Simulation summary

| Crystal | Case | Theory | Remark | Result |
|---|---|---|---|---|
| amorphous In-Zn mixed oxide with a molar In-to-Zn ratio of 1:2 | 48 Zn atoms, defect-free, melt-quenched sample 4 | LAK on r2SCAN geometries | such values missed their lab check; a learned potential made the glass | mean size of the quadrupole coupling C_Q of ⁶⁷Zn (over all) 20.8 MHz; mean size of the quadrupole coupling C_Q of ⁶⁷Zn (over the 38 bonded to 4 O) 19.6 MHz; mean size of the quadrupole coupling C_Q of ⁶⁷Zn (over the 8 bonded to 5 O) 19.3 MHz |
| amorphous In-Ga-Zn-O (In:Ga:Zn = 2:3:1) | 12 Zn atoms, defect-free, melt-quenched sample 7 | r2SCAN with semicore states | such values missed their lab check; a learned potential made the glass | mean size of the quadrupole coupling C_Q of ⁶⁷Zn (over all) 19.9 MHz; mean size of the quadrupole coupling C_Q of ⁶⁷Zn (over the 7 bonded to 4 O) 18.8 MHz; mean size of the quadrupole coupling C_Q of ⁶⁷Zn (over the 5 bonded to 5 O) 21.5 MHz |